Calculated properties

At the DFT (r2SCAN) level, Ir₃CuAl₄ (I4/mmm, no. 139) (I4/mmm order with 50% unlike pairs) shows a theoretical density of 11.62 g/cm³, a mean nearest-neighbour distance of 2.575 Å, a length of lattice vector a of 4.184 Å and a unit cell dimension c of 24.43 Å.
At the DFT-PBEsol level, LuB₁₂ (Fm3̄m, no. 225) shows a theoretical density of 4.965 g/cm³. In the lab, LuB12 (Fm-3m) shows a density of 4.867 g/cm³ (UB12 type).
At the DFT (r2SCAN) level, MgCo2Sn (P4/mmm) shows an atomic volume of 13.9 Å3/atom.
At the mBEEF level, WTaCo₃Ir (R3m, no. 160) shows a D(E) averaged from about 0.2 eV below to about 0.2 eV above EF of 1.097 states/eV per atom.
At the MACE-MPA-0 (machine-learned potential) level, CrPt₆In (P4/mmm, no. 123) (remark: without LO-TO splitting) shows a maximum zone-center phonon frequency (no LO-TO splitting) of 212 1/cm.
At the hybrid DFT (HSE06) level, Mn₂FePb₃ (Cmmm, no. 65) shows a D(E) averaged from about 0.2 eV below to about 0.2 eV above EF of 0.308 states/eV per atom, a spin polarization P close to the Fermi level of -8.68 % and a highest spin magnetic moment among all atomic sites of 4.265 μ_B.
According to DFT (r2SCAN), Sr₃Pd₃Ga₂Sn (Amm2, no. 38) has a theoretical Eg of 0.00 eV.
According to DFT (r2SCAN), Zr3Ta5N8 (Amm2) has an atomic volume of 11.1 Å3/atom.
According to PET-OMAD-S (machine-learned potential), AuAlSe₂ (R3̄m, no. 166) (remark: without LO-TO splitting) has a maximum zone-center phonon frequency (no LO-TO splitting) of 370 1/cm.
At the vdW-DF3-opt1 level, In₇NAs₃Bi₃ (R3m, no. 160) shows a theoretical Eg of 0.00 eV.
According to DFT-PBEsol, Ca₂CoNi₃ (C2/m, no. 12) (on the lattice of Ca2CoPt3) has a polycrystalline transverse sound velocity of 2.402 km s⁻¹ and an elastic Debye temperature θD of 306.1 K.
At the DFT-PBEsol level, Pb₂KCuS₂F₂ (P4̄m2, no. 115) (on the lattice of Pb2AgCuS2F2) shows a hole effective mass mh* harmonically averaged over directions of 0.779 mₑ.
According to MS2, AgInSiSe₄ (I4̄, no. 82) has a formation energy per atom of -0.41 eV/atom.
According to WC, AlAuB₄ (P6/mmm, no. 191) (on the lattice of MgAuB4) has a D(E) averaged from about 0.2 eV below to about 0.2 eV above EF of 0.148 states/eV per atom.
At the evGW0@r2SCAN level, matlockite-type BiOBr (-3% biaxial strain in the (001) plane) shows a theoretical minimum direct band gap of 4.636 eV and a median of the energy distribution of optical transitions of 7.662 eV. When unstrained BiOBr (P4/nmm) is measured, the smallest direct gap is 3.0 eV (293 K, optical absorption).
According to rev-vdW-DF2, SbBN₂ (P2₁/m, no. 11) (remark: doubtful) has a D(E) averaged from about 0.2 eV below to about 0.2 eV above EF of 0.100 states/eV per atom.